the reaction Al(N(CH3)2)2(Me-amd)* → Al(N(CH3)2)2* + Me-amd* on Al-terminated θ-CuAl2(001) (Me-amd: N,N'-dimethylacetamidinate) was studied in optB88-vdW//rev-vdW-DF2 (remark: this method puts whole depositions too far uphill), where its reaction energy for separately adsorbed reactants and products equals -0.32 eV.
the Σ33 (441)[1-10] symmetric tilt grain boundary in rock-salt TiN was studied in RPBE (remark: not checked against measurements), where its ideal work of separation equals 2.92 J/m².